Compound & System & Method & Remark & Intensity-weighted harmonic frequency ΣI_iω_i/ΣI_i [cm⁻¹] \\
\hline
hydroxylated α-cristobalite SiO₂(101) (single silanols, 4.9 OH/nm²) & band of the O-H stretch of weakly hydrogen-bonded OH bonded to Si (the higher in wavenumber of 2 such; 2 modes per cell) at the reacting site before the step O-H* + SiMe3(OMe) → O-SiMe2(OMe)* + CH4, A_cell = 1.6 nm² & DFT (PBEsol) & such values missed their lab check in r2SCAN+rVV10 & 3589 \\